Simulation summary

HfNbSiGe (space group P21/m) was studied in PBEsol+SOC, where its density of states within about 0.2 eV of the Fermi level equals 0.428 states/eV per atom.
Sc4Ir3 (space group #166) (-1% strain applied along the [11-20] axis) was studied in r2SCAN+D3(BJ)-ATM, where its density of states within about 0.2 eV of the Fermi level equals 0.573 states/eV per atom.
Within HSE, MgCu2-type YNi2 is found to have a density of states within about 0.2 eV of the Fermi level of 0.292 states/eV per atom.
MnCo7 (space group Fm-3m) (+1% biaxial strain in the (110) plane, other dimensions held) was studied in GGA-PBEsol (remark: doubtful), where its density of states within about 0.2 eV of the Fermi level equals 1.363 states/eV per atom, its spin polarisation near the Fermi level equals -33.58 % and its mean in-plane stress, positive in tension equals 3.997 GPa.
Within r²SCAN, CrMo3 (space group #225) (pressurized to 5 GPa) is found to have a density of states within about 0.2 eV of the Fermi level of 0.500 states/eV per atom, a shear modulus (Hill average) of 132.4 GPa, a Young's modulus (Hill average) of 344.6 GPa, an elastic constant C11 of 524.4 GPa, an elastic constant C12 of 170.7 GPa and an elastic constant C44 of 109.0 GPa.
Within HSE, ZrRhAl (space group #189) is found to have a density of states within about 0.2 eV of the Fermi level of 0.454 states/eV per atom.
Within rVV10, SiSb (space group #160) is found to have a density of states within about 0.2 eV of the Fermi level of 0.034 states/eV per atom, a shear modulus (Hill average) of 19.83 GPa, a Young's modulus (Hill average) of 49.12 GPa, an elastic constant C11 of 96.46 GPa, an elastic constant C12 of 25.97 GPa and an elastic constant C13 of 14.36 GPa.
Within GGA-PBEsol, Rh2Pt3Cu2 (space group R3m) is found to have a density of states within about 0.2 eV of the Fermi level of 1.259 states/eV per atom.
Nb5Cr (space group #65) was studied in optB88-vdW, where its density of states within about 0.2 eV of the Fermi level equals 1.301 states/eV per atom.
SrPdCu4 (space group #187) was studied in optB88-vdW, where its density of states within about 0.2 eV of the Fermi level equals 0.298 states/eV per atom.
Au2CuP (space group #123) was studied in MS0, where its density of states within about 0.2 eV of the Fermi level equals 0.379 states/eV per atom.
A nanosheet of Ge2S3Te (isotropic in-plane strain of -1.6%) was studied in WC, where its density of states within about 0.2 eV of the Fermi level equals 0.255 states/eV per atom.
HfTa2S2Se4 (space group #156) was studied in r2SCAN+rVV10, where its density of states within about 0.2 eV of the Fermi level equals 0.597 states/eV per atom.
Within vdW-DF3-opt1, Pd8AgAu (space group #10) is found to have a density of states within about 0.2 eV of the Fermi level of 1.760 states/eV per atom.
Within r2SCAN+SOC, MoRh6Ga (space group #123) is found to have a density of states within about 0.2 eV of the Fermi level of 0.614 states/eV per atom.
Within MS2, Mg2Ni3Si Laves phase (-2% strain applied along the [0001] axis) is found to have a density of states within about 0.2 eV of the Fermi level of 0.362 states/eV per atom.